First-principles data

| compound | symmetry | case | theory | CQ(¹⁷O) [MHz] | N↑ − N↓ in the atom's Voronoi cell [electrons] |
|---|---|---|---|---|---|
| quartz (SiO2) | No. 154 | defect pair of an As-on-Si substitution and an O-site vacancy, charge 0, spin 1/2, about C1 symmetry, nucleus: O with 1 Si at 1.62 Å and 1 As at 1.77 Å, 3.42 Å from the atom with the most spin | r2SCAN on HSE06 geometries | -7.14 | 0.007 |
| monoclinic HfO2 | - | N interstitial, charge 0, spin 1/2, about C1 symmetry, nucleus: O with 3 Hf at 2.04 to 2.10 Å, 3.7 Å from the atom with the most spin | r2SCAN on HSE06 geometries | -0.92 | 0.007 |